Crystal; Method; Remark; Result
a-W69Ta9B22 (at.%); r2SCAN; a learned potential made the glass; "density (d) 16.92 g/cm3; mean coordination number (MCN) 12.1; average bond length d_avg 2.743 Å; energy of formation ΔE_f 0.130 eV atom⁻¹"
melt-quenched amorphous Ge31Te50Se19 (at.%); r2SCAN; a learned potential made the glass; zero-frequency dielectric constant 20.3
melt-quenched amorphous C (ρ = 3.254 g/cm³); r²SCAN+rVV10; a learned potential made the glass; "Young's modulus E 836 GPa; mean coordination number (MCN) 3.84; average bond length d_avg 1.533 Å; energy of formation ΔE_f 0.583 eV atom⁻¹; pressure (−Tr(σ)/3) 8.3 GPa"
melt-quenched amorphous Ge25Te55Se20 (at.%); r²SCAN with HSE06's shift; "a learned potential made the glass; this method failed a lab check: Tauc gap, between like materials"; calculated Tauc gap energy E_T 0.792 eV
melt-quenched amorphous Si0.94Zr0.06O0.669N0.887; r²SCAN with HSE06's shift; a learned potential made the glass; "calculated Tauc gap energy E_T 3.90 eV; refractive index at a wavelength of 633 nm 1.845"
melt-quenched amorphous Ag24S76 (at.%); r²SCAN+rVV10; a learned potential made the glass; "density (d) 3.773 g/cm3; Young's modulus E 26.1 GPa; mean coordination number (MCN) 3.24; average bond length d_avg 2.404 Å; energy of formation ΔE_f 0.0669 eV atom⁻¹"
melt-quenched amorphous Ge35Si20Sb15Te30 (at.%); r²SCAN with HSE06's shift; a learned potential made the glass; refractive index at a wavelength of 1550 nm 4.694
amorphous Zn55Si25W20 oxide; r²SCAN+rVV10; a learned potential made the glass; "density (d) 4.990 g/cm3; Young's modulus E 66.4 GPa; ⟨CN_cation⟩ 4.36; average bond length d_avg 1.868 Å; energy of formation ΔE_f -2.18 eV atom⁻¹"